Simulation summary

unsupported 5-cation-layer (111) slab cleaved from ferroelectric o-ZrO$_{2}$ (Pca21), polar c axis, -3% in-plane biaxial strain, 1 OH⁻ on the P+ face and 1 H⁺ on the P− face per 43 Å²
functional: r²SCAN+rVV10
remark: not checked against measurements; rough, as the bare film leaves this phase
energy change from the bare film (per pair of charges put on the faces, taking up H2O, negative if favorable): -1.225 eV

bare Si(100) p(2×2) surface with tilted dimers, Cl atom (in Cl2Nb; bonded to Nb; one of 2 alike) of reacted NbCl5 (split into Cl2Nb (on Si) and 3 × Cl (on Si)), at a coverage of 0.85/nm²
functional: r²SCAN on r²SCAN+rVV10 geometries
remark: other products may be lower
Bader charge of Cl (ground state): -0.49 e
range of the initial-state Cl 2p3/2 shifts over the like atoms (highest less lowest): 0.33 eV